| compound | space group | method | unit cell dimension a [Å] | cell parameter along the c axis [Å] | D_calc [g cm⁻³] | mean NN distance [Å] |
|---|---|---|---|---|---|---|
| tetragonal ordered LiTa0.5Nb0.5O3 | P4/m, no. 83 | DFT (PBEsol) | 5.365 | 3.914 | 5.656 | 2.047 |